FSG (SiOF) with 7 at.% F (modeled as Si₃₆F₈O₆₈), one NO molecule; r2SCAN+rVV10 (remark: not checked against measurements; the glass is a bond-switching model; the search can miss sites where the gas takes an electron or reacts); median over 5 cells of the minimum solution energy (relative to the free gas, negative if bound): -0.33 eV; ZPE-corrected solution energy at the most stable site (relative to the free gas, negative if bound, median of 5 cells): -0.30 eV
a-SiN:H ([H] = 20 at.%, cell composition Si₄₄N₆₂H₂₆), one CH4 molecule; r2SCAN+rVV10 (remark: not checked against measurements; the glass is a bond-switching model); median over 5 cells of the minimum solution energy (relative to the free gas, negative if bound): 0.29 eV; ZPE-corrected solution energy at the most stable site (relative to the free gas, negative if bound, median of 5 cells): 0.39 eV
amorphous SiO₂ with one OH group per six Si atoms (Si₃₆O₇₅H₆ model), one CH4 molecule; r2SCAN on r2SCAN+rVV10 geometries (remark: not checked against measurements; the glass is a bond-switching model); median over 5 cells of the minimum solution energy (relative to the free gas, negative if bound): -0.07 eV
amorphous carbon-doped silicon oxide (SiCOH) with a methyl/Si molar ratio of unity (represented by Si₂₂C₂₂O₃₃H₆₆), one NH3 molecule; r2SCAN+rVV10 (remark: not checked against measurements; the glass is a bond-switching model); median over 5 cells of the minimum solution energy (relative to the free gas, negative if bound): -0.43 eV; ZPE-corrected solution energy at the most stable site (relative to the free gas, negative if bound, median of 5 cells): -0.36 eV
borophosphosilicate glass with three B and two P to 14 Si (modelled as Si28B6P4O75), one Ne atom; r2SCAN on r2SCAN+rVV10 geometries (remark: not checked against measurements; the glass is a bond-switching model); median over 5 cells of the minimum solution energy (relative to the free gas, negative if bound): -0.06 eV
amorphous SiO₂ (low density), one He atom; r2SCAN on r2SCAN+rVV10 geometries (remark: not checked against measurements; the glass is a bond-switching model); median over 5 cells of the minimum solution energy (relative to the free gas, negative if bound): -0.01 eV
borosilicate glass with four B to 15 Si (modelled as Si30B8O72), one H2 molecule; rev-vdW-DF2 on r2SCAN+rVV10 geometries (remark: not checked against measurements; the glass is a bond-switching model); median over 5 cells of the minimum solution energy (relative to the free gas, negative if bound): -0.14 eV
a-Si:H with 10 at.% H (H₁₂Si₁₀₈ model), one triplet O2 molecule; PBE0-D3(BJ) on r2SCAN+rVV10 geometries (remark: not checked against measurements; a learned potential made the glass; the search can miss sites where the gas takes an electron or reacts; for the intact gas, which may also react with the glass; in some cells the gas is partly an ion, which semilocal DFT favours, or some of the gas's spin passes to the glass, or another electronic state may be lower); median over 5 cells of the minimum solution energy (relative to the free gas, negative if bound): 0.00 eV
P-doped amorphous SiO2 (PSG) with eight Si atoms for every P atom (simulation cell Si₃₂P₄O₇₄), one NH3 molecule; r2SCAN+rVV10 (remark: not checked against measurements; the glass is a bond-switching model); median over 5 cells of the minimum solution energy (relative to the free gas, negative if bound): -0.78 eV; ZPE-corrected solution energy at the most stable site (relative to the free gas, negative if bound, median of 5 cells): -0.60 eV
amorphous hydrogenated carbon (a-C:H) containing 36 at.% hydrogen (C₉₆H₅₄ model), one Ar atom; r2SCAN on r2SCAN+rVV10 geometries (remark: not checked against measurements; the glass is a bond-switching model); median over 5 cells of the minimum solution energy (relative to the free gas, negative if bound): -0.04 eV
amorphous SiBCN network in which 8% of the atoms are hydrogen (simulation cell Si₂₈B₂₄N₅₄C₈H₁₀), one CO2 molecule; r2SCAN+rVV10 (remark: not checked against measurements; the glass is a bond-switching model; for the intact gas, which may also react with the glass); median over 5 cells of the minimum solution energy (relative to the free gas, negative if bound): -0.56 eV; ZPE-corrected solution energy at the most stable site (relative to the free gas, negative if bound, median of 5 cells): -0.55 eV
amorphous Ta2O5, one N2 molecule; PBE0-D3(BJ) on r2SCAN+rVV10 geometries (remark: not checked against measurements; a learned potential made the glass); median over 5 cells of the minimum solution energy (relative to the free gas, negative if bound): 0.22 eV
amorphous Al₂SiO₅ network, one He atom; rev-vdW-DF2 on r2SCAN+rVV10 geometries (remark: not checked against measurements; a learned potential made the glass; in some cells counted from a lower form of the glass); median over 5 cells of the minimum solution energy (relative to the free gas, negative if bound): 0.04 eV
amorphous ZrO₂ network, one He atom; r2SCAN+rVV10 (remark: not checked against measurements; a learned potential made the glass); median over 5 cells of the minimum solution energy (relative to the free gas, negative if bound): 0.18 eV; ZPE-corrected solution energy at the most stable site (relative to the free gas, negative if bound, median of 5 cells): 0.23 eV
amorphous HfSiO4, one N2 molecule; PBE0-D3(BJ) on r2SCAN+rVV10 geometries (remark: not checked against measurements; a learned potential made the glass); median over 5 cells of the minimum solution energy (relative to the free gas, negative if bound): -0.31 eV
Si₂₇C₁₈O₄₅H₅₄ model of organosilicate glass (SiCOH) with a methyl-to-silicon ratio of 2:3, one CO2 molecule; r2SCAN on r2SCAN+rVV10 geometries (remark: not checked against measurements; the glass is a bond-switching model); median over 5 cells of the minimum solution energy (relative to the free gas, negative if bound): -0.10 eV